Computed values

gas-phase reaction GaCl2I → GaClI + Cl by CCSD(T)//PBE0-D3(BJ) (remark: not checked against measurements) -> DH_298 (bond dissociation enthalpy) 394.1 kJ mol⁻¹
the gas-phase reaction Ge(SiMe3)4 → Ge(SiMe3)3 + SiMe3 by ωB97M-V//PBE0-D3(BJ) -> DH_298 (bond dissociation enthalpy) 316.4 kJ mol⁻¹, reaction Gibbs free energy at 298 K and 1 bar 249 kJ mol⁻¹, reaction Gibbs free energy at 500 K and 1 bar 202 kJ mol⁻¹, reaction Gibbs free energy at 700 K and 1 bar 155 kJ mol⁻¹
the gas-phase reaction ZnCl(acac) → Zn(acac) + Cl, acac: acetylacetonato by CCSD(T)//PBE0-D3(BJ) -> DH_298 (bond dissociation enthalpy) 447.4 kJ mol⁻¹
gas-phase reaction HfCl3(OH) → HfCl2(OH) + Cl by CCSD(T)//PBE0-D3(BJ) (remark: not checked against measurements) -> DH_298 (bond dissociation enthalpy) 505.2 kJ mol⁻¹
gas-phase reaction SiCl2 → SiCl + Cl by ωB97M(2)//PBE0-D3(BJ) -> DH_298 (bond dissociation enthalpy) 436.3 kJ mol⁻¹
the gas-phase reaction LiBr → Li + Br by r2SCAN-D4//PBE0-D3(BJ) (remark: not checked against measurements) -> DH_298 (bond dissociation enthalpy) 406.6 kJ mol⁻¹
gas-phase reaction CrO → Cr + O by CCSD(T)//PBE0-D3(BJ) (remark: not checked against measurements; a large T1 diagnostic) -> DH_298 (bond dissociation enthalpy) 452.2 kJ mol⁻¹
the gas-phase reaction RhCp(CO)(N2) → RhCp(N2) + CO by CCSD(T)//PBE0-D3(BJ) (remark: not checked against measurements) -> DH_298 (bond dissociation enthalpy) 222.0 kJ mol⁻¹